r²SCAN+rVV10 run on fluorinated monoclinic HfO2(001) with 7.6 × 10¹⁴ bridging F atoms/cm², surface Hf atom (bonded to 4 O and 2 F, and to F of the adsorbate; 0.8 Å below the adsorbate-free surface's top heavy atom) beside reacted NF3 (split into NO (with O from the slab, with no bond to the surface) and 3 × F (on Hf)), coverage 0.95 per nm² (remark: one of several forms of this termination; the surface is metastable, as it has a lower form; other products may be lower) finished: d_min(Hf–O) = 1.94 Å, maximum Hf–O bond length = 2.52 Å, d_min(Hf–F) = 2.09 Å, maximum Hf–F bond length = 2.22 Å, r(Hf_surf–F_ads) = 1.90 Å